First-principles data

Compound; Symmetry; System; Functional; Remark; Result
ZrWTe8; P422; (100) surface, 13.0 Å film; revPBE; doubtful: it includes the strain energy of another functional's geometry; surface energy per unit area 0.07 J m⁻²
Ni2Pt4Si3; Amm2; -; DFT (r2SCAN); -; calculated electronic band gap 0.00 eV